First-principles data

Compound & Symmetry & Theory & Result \\
\hline
Ta6Nb5Al & Immm & DFT-r2SCAN & interband ε2 (0.5 eV) 156; interband ε2 (0.75 eV) 117; interband ε2 (1 eV) 72; interband ε2 (1.25 eV) 46; interband ε2 (1.5 eV) 28; interband ε2 (2 eV) 15 \\
Y$_2$Pd$_3$P & Fmmm & DFT-r2SCAN & interband ε2 (0.5 eV) 48; interband ε2 (0.75 eV) 40; interband ε2 (1 eV) 33; interband ε2 (1.25 eV) 30; interband ε2 (1.5 eV) 25; interband ε2 (2 eV) 20 \\
PbTaS$_2$ & P6$_3$/mmc & DFT-r2SCAN & interband ε2 (3 eV) 8.9; interband ε2 (5 eV) 7.9 \\
Sr$_2$Sn$_2$N & P2$_1$/m & r²SCAN+rVV10 & interband ε2 (0.5 eV) 1.1; interband ε2 (0.75 eV) 3.6; interband ε2 (1 eV) 6.7; interband ε2 (1.25 eV) 6.7; interband ε2 (1.5 eV) 6.7; interband ε2 (2 eV) 10 \\
Mg$_4$NiIr & P4/mmm & DFT-r2SCAN & interband ε2 (3 eV) 15; interband ε2 (5 eV) 4.7 \\
Y4CuAg & P4/mmm & DFT-r2SCAN & interband ε2 (3 eV) 8.2; interband ε2 (5 eV) 5.5 \\
Sr$_2$InTeO$_6$ & P2$_1$/c & DFT-r2SCAN & interband ε2 (3 eV) 0.63; interband ε2 (5 eV) 0.42 \\
Au$_5$GaBi & P4/mmm & DFT-r2SCAN & interband ε2 (3 eV) 9.2; interband ε2 (5 eV) 5.2 \\
ScPtCuAu & I$\bar{4}$m2 & DFT-r2SCAN & interband ε2 (3 eV) 16; interband ε2 (5 eV) 9.8 \\
Ir$_3$Ga$_2$S$_2$ & R$\bar{3}$m & DFT-r2SCAN & interband ε2 (0.5 eV) 15; interband ε2 (0.75 eV) 4.8; interband ε2 (1 eV) 6.3; interband ε2 (1.25 eV) 16; interband ε2 (1.5 eV) 20; interband ε2 (2 eV) 23 \\
Ni$_2$AuZn$_4$ & I4/mmm & DFT-r2SCAN & interband ε2 (3 eV) 13; interband ε2 (5 eV) 4.9 \\
BaCaPtSi$_3$ & Fmmm & DFT-r2SCAN & interband ε2 (3 eV) 13; interband ε2 (5 eV) 5.7 \\
LaNiCuSi$_2$ & I$\bar{4}$m2 & DFT-r2SCAN & interband ε2 (3 eV) 14; interband ε2 (5 eV) 11 \\
ThSiSe & I4/mmm & DFT-r2SCAN & interband ε2 (3 eV) 15; interband ε2 (5 eV) 11 \\
Y$_8$NTe$_4$S$_3$ & R$\bar{3}$m & DFT-r2SCAN & interband ε2 (3 eV) 5.7; interband ε2 (5 eV) 7.6 \\
Nb$_5$Mo$_4$Co & P4/mmm & DFT-r2SCAN & interband ε2 (0.5 eV) 139; interband ε2 (0.75 eV) 55; interband ε2 (1 eV) 50; interband ε2 (1.25 eV) 39; interband ε2 (1.5 eV) 31; interband ε2 (2 eV) 24 \\
Sr$_2$MgPt$_7$P$_3$ & I$\bar{4}$m2 & DFT-r2SCAN & interband ε2 (0.5 eV) 41; interband ε2 (0.75 eV) 42; interband ε2 (1 eV) 48; interband ε2 (1.25 eV) 41; interband ε2 (1.5 eV) 35; interband ε2 (2 eV) 17 \\
TiZnSb & P4/nmm & DFT-r2SCAN & interband ε2 (3 eV) 20; interband ε2 (5 eV) 18 \\
NiCu & Pmmn & DFT-r2SCAN & interband ε2 (3 eV) 10; interband ε2 (5 eV) 5.3 \\
HfAuGa$_2$ & P4/mmm & DFT-r2SCAN & interband ε2 (3 eV) 18; interband ε2 (5 eV) 9.7 \\
TiZn$_{16}$ & Cmcm & DFT-r2SCAN & interband ε2 (0.5 eV) 84; interband ε2 (0.75 eV) 68; interband ε2 (1 eV) 71; interband ε2 (1.25 eV) 57; interband ε2 (1.5 eV) 51; interband ε2 (2 eV) 41 \\
ZnNi₅Mg₂B₂ & P4/mbm & DFT-r2SCAN & interband ε2 (3 eV) 7.6; interband ε2 (5 eV) 8.3 \\
Mg$_2$NiGa & P6$_3$/mmc & DFT-r2SCAN & interband ε2 (3 eV) 21; interband ε2 (5 eV) 5.8 \\
ScZnGa$_2$ & P4/mmm & DFT-r2SCAN & interband ε2 (3 eV) 14; interband ε2 (5 eV) 11 \\